DFT results

When N at a vacancy trap on the W sublattice of WC (space group P6̄m2) is calculated with RPBE on rescaled r2SCAN geometries (remark: not checked against measurements), the log10 of the vacancy-to-host-atom ratio at which half of the nitrogen is trapped at 100 °C is -57.5, the log10 of the vacancy-to-host-atom ratio at which half of the nitrogen is trapped at 400 °C is -32.4 and the log10 of the vacancy-to-host-atom ratio at which half of the nitrogen is trapped at 800 °C is -20.8.